Simulation summary

When conduction electrons in WO2(SeO3) (Cc, #9) is calculated with r2SCAN + SOC, the Seebeck coefficient S at T = 900 K and doping concentration 1e+18 cm⁻³ is -817 uV/K, the Seebeck coefficient S at T = 900 K and doping concentration 1e+19 cm⁻³ is -618 uV/K, the Seebeck coefficient S at T = 900 K and doping concentration 1e+20 cm⁻³ is -419 uV/K and the Seebeck coefficient S at T = 900 K and doping concentration 1e+21 cm⁻³ is -216 uV/K. We ran r2SCAN+U on Co2Pd2O7 (Fd-3m, #227) (at T = 300 K) and found that its cubic anharmonic force as a percentage of the harmonic force at classical thermal displacements is 13, its 100 × τ_4ph⁻¹/τ_total⁻¹ for heat-carrying modes is 6 and its percent of lattice heat conduction due to interband phonon tunneling is 10.